Calculated properties

crystal & space group & case & method & remark & defect formation enthalpy ΔH$_f$ [eV] \\
\hline
tetragonal ZnCu$_2$Sr$_2$O$_2$S$_2$ & I4/mmm & neutral zinc vacancy defect, zinc-rich environment & DFT-r2SCAN & ends as Cu on Zn's site, 4.9 Å from a vacancy of Cu & 1.0 \\
tetragonal GaMnGe & P4/nmm & neutral germanium vacancy defect, germanium-rich environment & DFT-r2SCAN & ends as Ga on Ge's site beside a vacancy of Ga & 1.0 \\
hexagonal Zn$_6$La$_2$Ge$_3$ & P$\bar{6}$2m & neutral germanium vacancy defect, germanium-rich environment & DFT-r2SCAN & ends as Zn on Ge's site, 4.9 Å from a vacancy of Zn & 1.4 \\
wurtz-stannite MnCu$_2$SiSe$_4$ & - & neutral silicon vacancy defect, silicon-rich environment & DFT-r2SCAN & ends as Mn on Si's site beside a vacancy of Mn & 2.0 \\